DFT results

compound & symmetry & system & theory & result \\
\hline
Mn3CoSi & P213 & - & PET-OMat-S (machine-learned potential) & lowest zone-centre optic mode frequency (negative when imaginary) 44.56 cm⁻¹ \\
NaCl-type SnSe & - & substitutional N on the Se site (NSe), 1 in 16 & HSE06 hybrid DFT & calculated highest occupied to lowest unoccupied eigenvalue gap 0.000 eV \\